crystal & case & theory & remark & Rh-C separation at the saddle point for the dissociating bond [Å] & TS imaginary mode frequency with a frozen slab (absolute value) [cm^-1] & total net Bader charge of the adsorbed species in the TS geometry [e] & E_ZPE(TS) − E_ZPE(IS) [eV] \\
\hline
the reaction Rh(C2H4)2(acac)* → Rh(C2H4)(acac)* + C2H4* on Rh(111) precovered with 23.5 B per nm² & 1.57 nm² cell, acac: acetylacetonate & rev-vdW-DF2 & the layer has a lower arrangement that the search missed; the surface itself rearranges; the search may have missed a lower arrangement of the layer & 2.40 & 20 & -0.01 & -0.03 \\